Relaxed structures from a DFT study of interstitial H at the P core of the 30° Shockley partial in GaP (F-43m)

They can include metastable forms and reference structures, such as a clean host or a free molecule. Learned potentials proposed many of the starting structures, and made any amorphous part.

The defect in the dipole's cell (Ga288HP288, charge +3), relaxed in r2SCAN:
577
Lattice="20.6184 -18.908 0.9328 19.5518 18.908 -0.8187 0 0 15.4207" pbc="T T T"
P 12.017 9.039 -0.342
Ga 27.619 9.827 -0.275
P 16.543 5.897 -0.167
Ga 25.433 6.68 -0.187
P 18.742 9.036 -0.156
P 25.409 9.032 -0.198
Ga 14.263 9.82 -0.226
Ga 20.969 9.817 -0.15
P 14.285 12.188 -0.209
P 21.074 2.742 -0.052
Ga 16.649 3.543 -0.075
Ga 23.283 3.535 -0.076
P 23.222 5.89 -0.136
Ga 18.773 6.679 -0.137
P 20.969 12.176 -0.123
Ga 16.529 12.967 -0.136
Ga 23.189 12.958 -0.148
P 16.588 15.331 -0.061
P 23.211 15.318 -0.081
Ga 18.833 16.131 -0.032
P 18.976 -0.401 0.081
Ga 14.662 0.38 0.085
Ga 21.188 0.386 0.064
P 16.891 -3.545 0.217
Ga 19.107 -2.758 0.184
Ga 25.826 -2.755 0.249
P 12.526 -0.509 0.235
Ga 12.515 -2.864 0.317
P 28.165 -6.676 0.393
P 30.423 -3.465 0.405
Ga 10.316 -6.071 0.456
Ga 30.404 -5.86 0.488
P 10.35 -3.758 0.469
P 8.069 -6.742 0.57
Ga 5.864 -2.796 0.683
Ga 32.693 -2.741 0.801
P 5.912 -0.415 0.807
Ga 3.76 0.421 0.911
P 39.626 -0.407 1.038
Ga 37.425 0.402 1.09
P 4.059 2.77 1.137
P 32.9 -0.377 1.165
Ga 6.325 3.542 1.204
P 6.382 5.903 1.306
Ga 33.191 3.633 1.422
P 33.206 5.97 1.468
Ga 8.633 6.66 1.491
P 9.215 -0.618 1.634
P 10.995 2.685 1.644
P 30.974 2.915 1.625
Ga 28.753 6.736 1.617
P 28.744 9.076 1.633
Ga 10.893 9.848 1.56
P 13.166 5.889 1.663
P 26.557 5.909 1.733
Ga 15.407 6.677 1.742
P 15.387 9.039 1.715
Ga 24.298 9.813 1.739
Ga 13.227 3.53 1.758
Ga 26.597 3.556 1.794
P 19.889 5.89 1.8
Ga 22.109 6.675 1.791
P 22.08 9.031 1.775
Ga 17.624 9.82 1.767
P 17.636 12.182 1.794
P 24.293 12.168 1.763
Ga 19.868 12.967 1.814
P 17.752 2.744 1.871
P 24.402 2.748 1.856
Ga 19.967 3.534 1.871
P 19.915 15.329 1.888
Ga 22.143 16.127 1.873
P 22.328 -0.404 1.995
P 28.924 -0.397 1.972
Ga 11.303 0.355 2.031
Ga 17.884 0.388 2.016
Ga 24.531 0.394 1.968
Ga 30.977 0.638 2.014
P 18.009 -16.141 2.101
Ga 20.236 -15.34 2.072
P 20.237 -3.543 2.119
Ga 22.458 -2.761 2.123
P 15.676 -0.407 2.066
P 20.293 -12.981 2.154
Ga 15.873 -12.17 2.212
Ga 22.522 -12.193 2.166
P 15.87 -9.82 2.243
P 22.547 -9.832 2.198
Ga 24.78 -9.05 2.243
Ga 18.091 -9.039 2.201
P 18.069 -6.683 2.192
P 24.777 -6.687 2.224
Ga 20.292 -5.9 2.177
P 26.978 -3.537 2.214
Ga 15.791 -2.767 2.152
Ga 13.621 -5.94 2.278
Ga 27.012 -5.904 2.294
P 13.592 -3.587 2.256
Ga 9.191 -2.907 2.32
Ga 29.215 -2.745 2.271
P 29.277 -9.869 2.387
Ga 11.42 -9.075 2.371
P 11.408 -6.73 2.403
P 31.532 -6.678 2.447
Ga 6.955 -5.967 2.51
Ga 33.785 -5.927 2.642
P 6.973 -3.615 2.558
Ga 7.21 0.383 2.623
P 33.837 -3.558 2.714
Ga 36.104 -2.784 2.807
P 2.727 -0.41 2.841
Ga 0.529 0.404 2.894
P 36.323 -0.42 3.002
Ga 34.152 0.401 3.068
P 7.498 2.706 3.116
P 34.258 2.772 3.304
P 9.773 5.833 3.448
Ga 32.101 6.732 3.418
Ga 9.774 3.444 3.478
P 29.863 6.02 3.542
P 12.015 9.038 3.513
Ga 29.858 3.705 3.554
Ga 12.012 6.66 3.561
Ga 14.259 9.821 3.63
Ga 27.631 9.834 3.579
P 14.278 12.191 3.65
P 14.358 2.736 3.723
P 27.714 2.771 3.717
P 16.53 5.888 3.687
P 23.23 5.893 3.718
Ga 18.764 6.673 3.718
Ga 25.441 6.689 3.666
P 18.74 9.033 3.698
P 25.416 9.042 3.657
Ga 20.969 9.818 3.705
P 20.978 12.18 3.731
Ga 16.522 12.965 3.723
Ga 23.202 12.967 3.705
P 21.086 2.744 3.808
Ga 16.597 3.53 3.765
Ga 23.292 3.537 3.781
P 16.574 15.329 3.803
P 23.252 15.332 3.771
Ga 18.815 16.126 3.826
P 19.019 -0.404 3.937
P 25.615 -0.407 3.93
Ga 21.222 0.389 3.917
Ga 27.79 0.407 3.88
P 21.329 -16.139 3.992
Ga 16.92 -15.334 4.046
Ga 23.567 -15.34 4.002
Ga 19.123 -2.761 4.042
Ga 14.484 0.386 3.953
P 16.964 -12.976 4.123
P 23.636 -12.98 4.093
Ga 19.186 -12.187 4.089
P 19.199 -9.828 4.124
Ga 21.425 -9.044 4.122
P 21.411 -6.685 4.112
Ga 16.959 -5.908 4.125
Ga 23.64 -5.907 4.136
P 16.911 -3.551 4.075
P 23.59 -3.547 4.072
Ga 25.816 -2.761 4.107
P 12.239 -0.426 4.07
Ga 25.875 -12.199 4.155
P 25.91 -9.834 4.18
Ga 14.764 -9.052 4.187
P 14.745 -6.702 4.189
P 28.166 -6.674 4.245
Ga 12.444 -2.782 4.155
P 12.548 -9.84 4.266
Ga 28.152 -9.053 4.286
Ga 10.262 -5.908 4.319
Ga 30.408 -5.863 4.34
P 10.225 -3.518 4.335
P 30.434 -3.469 4.258
P 8.062 -6.722 4.425
Ga 5.931 -2.797 4.53
Ga 32.716 -2.766 4.639
P 6.176 -0.427 4.619
Ga 3.929 0.394 4.734
P 39.573 -0.411 4.908
Ga 30.968 0.636 4.949
P 33.017 -0.412 4.982
Ga 37.381 0.405 4.969
P 4.078 2.757 4.981
Ga 6.33 3.533 5.029
P 6.385 5.899 5.146
Ga 33.204 3.63 5.256
P 33.21 5.967 5.324
Ga 8.631 6.668 5.324
P 30.991 2.899 5.429
Ga 10.891 9.853 5.411
P 10.949 2.663 5.49
P 13.151 5.874 5.518
Ga 28.751 6.742 5.493
P 28.745 9.081 5.496
Ga 13.199 3.508 5.611
Ga 26.595 3.56 5.637
P 26.555 5.913 5.59
Ga 15.396 6.668 5.596
Ga 22.108 6.673 5.643
P 15.383 9.031 5.567
P 22.077 9.029 5.629
Ga 17.622 9.814 5.621
Ga 24.296 9.809 5.593
P 17.637 12.177 5.646
P 24.287 12.163 5.623
P 17.732 2.746 5.709
P 24.403 2.748 5.716
Ga 19.954 3.532 5.718
P 19.887 5.889 5.652
Ga 19.869 12.965 5.665
P 19.919 15.328 5.734
Ga 22.146 16.13 5.712
P 29.031 -0.366 5.788
Ga 17.882 0.391 5.833
Ga 24.518 0.393 5.848
Ga 20.221 -15.336 5.925
P 15.675 -0.406 5.854
P 22.319 -0.406 5.869
P 17.996 -16.139 5.959
P 20.288 -12.978 6.008
Ga 22.516 -12.184 6.015
Ga 20.293 -5.903 6.036
P 20.238 -3.545 5.983
Ga 15.785 -2.765 5.988
Ga 22.458 -2.762 5.984
Ga 15.877 -12.172 6.068
P 15.873 -9.822 6.105
P 22.546 -9.825 6.051
Ga 18.093 -9.04 6.06
Ga 24.779 -9.043 6.093
P 18.07 -6.684 6.054
P 24.781 -6.68 6.076
Ga 13.619 -5.925 6.112
Ga 27.017 -5.892 6.144
P 13.579 -3.565 6.063
P 26.99 -3.524 6.065
Ga 29.229 -2.719 6.112
Ga 11.177 0.357 6.066
P 29.276 -9.863 6.236
Ga 11.42 -9.075 6.193
P 11.41 -6.729 6.194
P 31.53 -6.674 6.304
Ga 6.95 -5.976 6.376
P 6.949 -3.629 6.449
Ga 9.157 -2.894 6.379
Ga 33.781 -5.919 6.503
P 33.826 -3.547 6.586
P 2.749 -0.405 6.631
Ga 36.091 -2.773 6.671
Ga 0.547 0.403 6.704
Ga 7.075 0.401 6.665
P 36.255 -0.403 6.883
Ga 34.062 0.446 6.974
P 7.438 2.736 6.984
P 9.151 -0.597 7.062
P 34.24 2.796 7.17
Ga 9.726 3.478 7.278
P 9.756 5.859 7.297
Ga 32.095 6.741 7.272
Ga 29.875 3.615 7.396
P 29.878 5.962 7.391
Ga 12.008 6.67 7.407
P 12.014 9.044 7.364
Ga 27.62 9.829 7.435
P 16.537 5.895 7.538
Ga 25.434 6.681 7.523
P 25.41 9.034 7.512
Ga 14.262 9.821 7.481
P 14.284 12.189 7.501
P 14.373 2.74 7.574
P 27.709 2.78 7.568
Ga 16.603 3.54 7.614
Ga 23.283 3.535 7.634
P 23.222 5.89 7.574
Ga 18.769 6.676 7.572
P 18.739 9.033 7.553
Ga 20.967 9.815 7.56
P 20.966 12.174 7.587
Ga 16.529 12.967 7.574
Ga 23.187 12.955 7.561
P 16.588 15.331 7.65
P 23.205 15.315 7.628
Ga 27.875 0.438 7.694
P 21.073 2.742 7.658
Ga 18.832 16.131 7.678
P 21.323 -16.14 7.834
Ga 23.552 -15.337 7.831
P 18.974 -0.401 7.791
P 25.679 -0.398 7.772
Ga 14.631 0.395 7.787
Ga 21.187 0.386 7.775
Ga 16.916 -15.334 7.908
P 23.631 -12.979 7.935
Ga 19.188 -12.188 7.947
P 16.89 -3.544 7.927
P 23.601 -3.543 7.927
Ga 19.107 -2.758 7.895
P 12.469 -0.434 7.886
P 16.964 -12.977 7.981
Ga 25.868 -12.197 7.99
P 19.204 -9.83 7.981
P 25.907 -9.832 8.03
Ga 14.753 -9.044 8.039
Ga 21.43 -9.044 7.979
P 14.727 -6.688 8.039
P 21.418 -6.685 7.968
Ga 16.947 -5.903 7.979
Ga 23.647 -5.904 7.991
Ga 12.494 -2.808 8.006
Ga 25.828 -2.755 7.959
P 12.529 -9.818 8.121
Ga 28.143 -9.038 8.126
P 28.162 -6.664 8.097
P 30.424 -3.462 8.115
Ga 10.316 -6.061 8.164
Ga 30.405 -5.857 8.196
P 10.346 -3.744 8.172
P 8.07 -6.739 8.28
Ga 5.857 -2.802 8.387
Ga 32.694 -2.74 8.511
P 5.889 -0.421 8.506
Ga 3.74 0.416 8.617
P 39.626 -0.407 8.749
Ga 37.425 0.402 8.801
P 4.007 2.77 8.833
P 32.902 -0.377 8.875
Ga 6.241 3.56 8.851
P 6.359 5.917 9.003
Ga 33.194 3.633 9.133
Ga 8.595 6.724 9.146
P 33.207 5.969 9.178
P 9.199 -0.612 9.326
P 10.991 2.69 9.287
P 30.976 2.915 9.336
Ga 28.753 6.737 9.327
P 28.745 9.077 9.343
Ga 10.896 9.853 9.266
P 13.168 5.899 9.36
P 26.557 5.91 9.443
P 15.386 9.042 9.424
Ga 24.298 9.813 9.448
Ga 13.228 3.55 9.458
Ga 26.597 3.556 9.504
P 19.886 5.889 9.508
Ga 15.415 6.682 9.45
Ga 22.108 6.674 9.501
P 22.079 9.031 9.484
Ga 17.625 9.821 9.477
P 17.636 12.183 9.504
P 24.292 12.169 9.472
Ga 19.868 12.968 9.524
P 17.733 2.744 9.561
P 24.403 2.748 9.566
Ga 19.955 3.532 9.573
P 19.915 15.33 9.599
Ga 22.143 16.127 9.584
P 22.328 -0.405 9.705
P 28.926 -0.397 9.683
Ga 11.279 0.352 9.74
Ga 17.871 0.39 9.72
Ga 24.532 0.393 9.678
Ga 30.979 0.638 9.723
P 18.009 -16.141 9.813
Ga 20.234 -15.34 9.783
P 20.238 -3.544 9.83
Ga 22.459 -2.762 9.834
P 15.658 -0.403 9.763
P 20.293 -12.982 9.864
Ga 15.875 -12.171 9.923
Ga 22.521 -12.193 9.872
P 22.547 -9.832 9.909
Ga 18.093 -9.04 9.911
Ga 24.78 -9.049 9.95
P 18.071 -6.684 9.902
P 24.778 -6.687 9.934
Ga 20.293 -5.902 9.887
P 13.577 -3.563 9.945
P 26.979 -3.536 9.926
Ga 15.784 -2.762 9.857
P 15.872 -9.82 9.953
Ga 13.615 -5.923 9.979
Ga 27.012 -5.903 10.005
Ga 9.185 -2.905 10.024
Ga 29.216 -2.745 9.982
P 29.266 -9.827 10.084
Ga 11.42 -9.071 10.08
P 11.406 -6.724 10.111
P 31.533 -6.674 10.157
Ga 6.955 -5.967 10.22
P 6.969 -3.613 10.265
Ga 7.196 0.358 10.306
Ga 33.786 -5.924 10.352
P 33.838 -3.557 10.425
Ga 36.105 -2.784 10.519
P 2.725 -0.41 10.557
Ga 0.526 0.403 10.608
P 36.324 -0.419 10.714
Ga 9.467 3.695 10.664
Ga 34.153 0.402 10.78
P 7.374 2.711 10.782
P 34.26 2.772 11.016
P 9.749 5.935 11.131
Ga 32.101 6.733 11.127
P 12.015 9.04 11.225
Ga 29.858 3.705 11.264
P 29.863 6.021 11.252
Ga 12.044 6.664 11.262
Ga 14.262 9.824 11.341
Ga 27.63 9.834 11.289
P 14.366 2.734 11.421
P 27.714 2.771 11.428
P 16.533 5.889 11.396
P 23.229 5.893 11.428
Ga 18.767 6.674 11.428
Ga 25.441 6.689 11.376
P 18.742 9.034 11.407
P 25.416 9.042 11.366
Ga 20.971 9.82 11.415
P 14.279 12.192 11.36
P 20.979 12.182 11.441
Ga 16.524 12.966 11.434
Ga 23.205 12.969 11.416
P 21.08 2.744 11.51
Ga 16.608 3.53 11.467
Ga 23.288 3.537 11.488
P 16.575 15.33 11.514
P 23.256 15.336 11.482
Ga 18.816 16.127 11.539
P 19.013 -0.403 11.64
P 25.616 -0.408 11.641
Ga 21.219 0.389 11.624
Ga 27.79 0.407 11.591
P 21.324 -16.139 11.707
Ga 23.558 -15.336 11.72
Ga 19.12 -2.76 11.749
Ga 14.486 0.38 11.663
Ga 16.923 -15.334 11.759
P 16.965 -12.976 11.834
P 23.63 -12.979 11.804
Ga 19.189 -12.188 11.801
P 19.2 -9.829 11.835
Ga 21.427 -9.045 11.834
P 21.412 -6.686 11.823
Ga 16.958 -5.907 11.832
Ga 23.642 -5.908 11.848
P 16.907 -3.55 11.779
P 23.591 -3.549 11.783
Ga 25.817 -2.762 11.82
P 12.234 -0.424 11.782
Ga 25.864 -12.192 11.861
P 25.907 -9.829 11.892
Ga 14.763 -9.049 11.892
P 14.742 -6.697 11.889
Ga 12.441 -2.787 11.86
P 12.548 -9.839 11.975
Ga 28.147 -9.048 12.003
P 28.165 -6.671 11.959
Ga 10.261 -5.907 12.027
P 10.221 -3.515 12.043
P 30.434 -3.47 11.97
P 8.061 -6.721 12.135
Ga 30.408 -5.863 12.053
Ga 5.937 -2.795 12.24
H 10.616 2.615 12.239
P 6.189 -0.418 12.33
Ga 32.716 -2.766 12.35
Ga 3.934 0.393 12.448
P 39.574 -0.411 12.623
P 33.016 -0.412 12.692
Ga 37.383 0.405 12.682
Ga 30.967 0.636 12.661
P 4.08 2.758 12.697
Ga 6.32 3.557 12.773
P 6.373 5.911 12.861
Ga 33.204 3.63 12.966
P 33.21 5.967 13.034
P 30.991 2.899 13.14
Ga 8.607 6.669 13.068
Ga 10.894 9.849 13.129
P 13.163 5.877 13.234
Ga 28.75 6.741 13.203
P 28.744 9.08 13.205
Ga 26.593 3.559 13.346
P 26.554 5.912 13.3
Ga 15.41 6.676 13.308
P 15.387 9.037 13.279
P 22.078 9.029 13.339
Ga 17.627 9.818 13.332
Ga 24.296 9.809 13.304
P 24.287 12.163 13.333
P 17.739 2.746 13.417
P 24.4 2.748 13.424
Ga 13.353 3.525 13.368
Ga 19.959 3.532 13.425
P 19.888 5.889 13.363
Ga 22.109 6.673 13.353
P 17.639 12.18 13.357
Ga 19.872 12.967 13.376
P 19.923 15.33 13.445
Ga 22.151 16.133 13.425
P 29.03 -0.366 13.499
Ga 17.887 0.391 13.54
P 11.186 2.549 13.548
Ga 20.226 -15.337 13.645
P 15.682 -0.411 13.56
P 22.317 -0.405 13.577
Ga 24.516 0.393 13.557
P 17.999 -16.139 13.674
P 20.29 -12.978 13.722
Ga 22.518 -12.186 13.734
Ga 20.291 -5.902 13.746
P 20.236 -3.544 13.69
Ga 15.786 -2.771 13.696
Ga 22.456 -2.762 13.693
Ga 15.876 -12.17 13.777
P 15.871 -9.82 13.812
P 22.547 -9.827 13.765
Ga 18.093 -9.039 13.769
Ga 24.781 -9.046 13.812
P 18.068 -6.683 13.763
P 24.782 -6.682 13.79
Ga 13.62 -5.932 13.817
P 13.581 -3.574 13.768
P 26.991 -3.526 13.778
Ga 29.229 -2.72 13.824
Ga 11.42 -9.076 13.902
P 11.409 -6.731 13.903
Ga 27.018 -5.896 13.861
Ga 11.251 0.218 13.864
P 29.277 -9.864 13.953
P 31.53 -6.677 14.016
Ga 6.949 -5.977 14.087
Ga 9.16 -2.908 14.097
Ga 33.781 -5.92 14.215
P 6.949 -3.629 14.162
P 33.826 -3.547 14.296
P 2.759 -0.403 14.348
Ga 36.09 -2.773 14.382
Ga 0.555 0.404 14.417
Ga 7.099 0.398 14.382
P 36.253 -0.403 14.594
Ga 34.061 0.446 14.684
P 7.463 2.732 14.696
P 9.166 -0.618 14.793
P 34.239 2.797 14.88
P 9.768 5.847 15.013
Ga 32.094 6.74 14.981
Ga 9.722 3.475 15.116
Ga 29.873 3.615 15.105
P 29.877 5.961 15.101
Ga 12.018 6.663 15.133
P 14.439 2.733 15.327
P 27.707 2.78 15.278
Ga 27.873 0.438 15.404
P 25.677 -0.397 15.482
P 21.338 -16.14 15.552
Ga 16.915 -15.333 15.619
Ga 23.574 -15.341 15.565
P 23.599 -3.543 15.637
P 16.963 -12.975 15.691
P 23.636 -12.982 15.653
Ga 19.187 -12.187 15.659
Ga 25.873 -12.203 15.727
P 19.202 -9.829 15.691
P 25.911 -9.837 15.747
Ga 14.752 -9.045 15.749
Ga 21.428 -9.044 15.691
P 14.727 -6.691 15.749
P 21.416 -6.684 15.678
Ga 16.946 -5.904 15.689
Ga 23.646 -5.904 15.703
P 12.529 -9.819 15.83
Ga 28.152 -9.055 15.858
